Calculated properties

Calculations on Y2Pt3AuSi4 (space group P-4m2) with r2SCAN yield a zz component of the Y electric-field-gradient tensor in its principal axis system of 2.22 ×10²¹ V/m² and a quadrupole asymmetry parameter for yttrium of 0.43. With r2SCAN, we obtain for AgGaGeO4 (space group I-4) a zz component of the Ag electric-field-gradient tensor in its principal axis system of 7.51 ×10²¹ V/m², a quadrupole asymmetry parameter for silver of 0.00, a zz component of the Ga electric-field-gradient tensor in its principal axis system of 1.86 ×10²¹ V/m², a quadrupole asymmetry parameter for gallium of 0.00, a magnitude of CQ(Ga) of 7.69 MHz and a Ga NQR frequency ν_NQR (highest line) of 3.84 MHz. With r2SCAN+U+rVV10, we obtain for TiInCs2Cl6 (space group #71) a zz component of the Cs electric-field-gradient tensor in its principal axis system of -0.68 ×10²¹ V/m², a quadrupole asymmetry parameter for cesium of 0.49, a magnitude of CQ(Cs) of 0.057 MHz, a Cs NQR frequency ν_NQR (highest line) of 0.012 MHz, a zz component of the In electric-field-gradient tensor in its principal axis system of -0.57 ×10²¹ V/m² and a quadrupole asymmetry parameter for indium of 0.15. Calculations on TaCrCa2O6 (space group #87) with r2SCAN+U yield a zz component of the Ca electric-field-gradient tensor in its principal axis system of -3.76 ×10²¹ V/m², a quadrupole asymmetry parameter for calcium of 0.00, a magnitude of CQ(Ca) of 3.71 MHz, a Ca NQR frequency ν_NQR (highest line) of 0.794 MHz, a zz component of the Cr electric-field-gradient tensor in its principal axis system of -0.22 ×10²¹ V/m² and a quadrupole asymmetry parameter for chromium of 0.00. With r2SCAN, we obtain for NiFeLaSi2 (space group #119) a zz component of the Ni electric-field-gradient tensor in its principal axis system of -0.13 ×10²¹ V/m², a quadrupole asymmetry parameter for nickel of 0.58, a magnitude of CQ(Ni) of 0.504 MHz, a Ni NQR frequency ν_NQR (highest line) of 0.266 MHz, a zz component of the Si electric-field-gradient tensor in its principal axis system of 3.54 ×10²¹ V/m² and a quadrupole asymmetry parameter for silicon of 0.51. Calculations on CrCsH4 (space group #12) with r2SCAN yield a zz component of the Cs electric-field-gradient tensor in its principal axis system of 4.90 ×10²¹ V/m², a quadrupole asymmetry parameter for cesium of 0.58, a magnitude of CQ(Cs) of 0.407 MHz, a Cs NQR frequency ν_NQR (highest line) of 0.084 MHz, a zz component of the Cr electric-field-gradient tensor in its principal axis system of -2.39 ×10²¹ V/m² and a quadrupole asymmetry parameter for chromium of 0.95. Calculations on AgAsTeO6 (space group P-31c) with r2SCAN yield a zz component of the Te electric-field-gradient tensor in its principal axis system of 5.19 ×10²¹ V/m², a quadrupole asymmetry parameter for tellurium of 0.00, a zz component of the O electric-field-gradient tensor in its principal axis system of -12.3 ×10²¹ V/m², a quadrupole asymmetry parameter for oxygen of 0.84, a magnitude of CQ(O) of 7.62 MHz and an O NQR frequency ν_NQR (highest line) of 2.07 MHz. With r2SCAN, we obtain for AlZn2AuSr (space group #44) a zz component of the Sr electric-field-gradient tensor in its principal axis system of 3.19 ×10²¹ V/m², a quadrupole asymmetry parameter for strontium of 0.27, a magnitude of CQ(Sr) of 23.5 MHz, a Sr NQR frequency ν_NQR (highest line) of 3.89 MHz, a zz component of the Al electric-field-gradient tensor in its principal axis system of -0.98 ×10²¹ V/m² and a quadrupole asymmetry parameter for aluminum of 0.18.